r2SCAN + one-dimensional multiphonon theory with HSE06 coupling run on cubic Sc2O3, v_{Sc} defect, Sc site, CN = 6 (O), d_avg = 2.12 Å, M = 0 μB (q = +1), 1 μB (q = 0) (remark: the spin is unsure; may be a broken-symmetry spin state; from an extrapolated curve; such values missed their lab check badly, and real capture can be far faster) finished: direct non-radiative multiphonon capture cross-section for holes at 300 K, defect initially in charge state 0 = 1.9e-15 cm²
HSE06 on r2SCAN+rVV10 geometries run on Janus monolayer Sn2SeTe of SnS type with Sn–Se in the top sublayer and Sn–Te in the bottom sublayer, relaxed from a polar initial structure (remark: not checked against measurements) finished: theoretical energy gap = 1.21 eV
r2SCAN+rVV10 run on gadolinium- and silicon-doped Pca2_1 Hf0.5Zr0.5O2 with the two dopants on 6.25% and 3.12% of the cation sites respectively and 1.56% of the O sites vacant for charge compensation, zero pressure, one Zr15Hf14Gd2SiO63 SQS finished: ⟨ε^S⟩, static relative permittivity = 24.5, clamped static relative permittivity along a (long axis) = 20.6, ε_22(0), electronic plus ionic, at fixed strain = 25.8, static dielectric tensor component ε_33 at fixed strain, with 3 along the polar axis c = 27.1
harmonic transition-state theory on r2SCAN+rVV10//rev-vdW-DF2 run on reaction Ir(EtCp)(chd)* → Ir(EtCp)* + chd* on Ir(111) precovered with 5.0 O per nm², 1.61 nm² cell, chd: 1,3-cyclohexadiene (remark: the same calculation in rev-vdW-DF2 missed its lab check on clean surfaces' barriers; an adsorbed state may be short-lived; the path may rise further; only an estimate, as no saddle converged; may be too fast, as any rise to the separated fragments isn't counted) finished: log₁₀ of the forward rate constant k_f (s⁻¹) at 200 °C = 12.3, log₁₀ of the forward rate constant k_f (s⁻¹) at 300 °C = 12.2, log₁₀ of the forward rate constant k_f (s⁻¹) at 400 °C = 12.1
r²SCAN run on amorphous Ga-Zn oxide (Ga:Zn = 1:2), O atom (bonded to 1 Ga and 3 Zn; 3.33 Å from the defect) at an O vacancy (charge +2; the missing O was bonded to 4 Zn; nearest metals Zn at 1.9 Å, Zn at 2.1 Å, Zn at 2.4 Å, Zn at 3.0 Å and Zn at 3.3 Å) (remark: not checked against measurements; a learned potential made the glass; without the cell's charged background, about 0.2 eV higher per unit of positive charge; with the core hole its sign may differ) finished: initial-state O 1s core-level binding energy shift relative to the O average in the defect-free film = 0.62 eV, defect-induced initial-state shift in the O 1s binding energy of the same atom = 0.18 eV
r2SCAN-D4//ωB97X-D3(BJ) run on the gas-phase ligand exchange Ta(CH3O)5 + AlCl3 → Ta(CH3O)4Cl + Al(CH3O)Cl2 (remark: not checked against measurements) finished: singlet TS enthalpy at 298 K with respect to the isolated reactants (step 1 of 2) = -160.6 kJ mol⁻¹
GGA-PBEsol run on CoAl (Pm-3m, cubic), under uniaxial compression along [110], all other stress components relaxed finished: σ_true (compression positive) at compressive strain ε = 0.8% = 2.51 GPa, σ_true (compression positive) at compressive strain ε = 2% = 6.22 GPa, σ_true (compression positive) at compressive strain ε = 4% = 12.3 GPa, σ_true (compression positive) at compressive strain ε = 6% = 18.1 GPa, σ_true (compression positive) at compressive strain ε = 8% = 23.1 GPa, σ_true (compression positive) at compressive strain ε = 10% = 26.8 GPa
B2GP-PLYP-D3(BJ)//ωB97X-D3(BJ) run on the gas-phase ion-pair formation e⁻ + ScCp2Br → ScCpBr⁺ + Cp⁻ + e⁻ (remark: not checked against measurements) finished: thermodynamic threshold energy at 0 K = 8.56 eV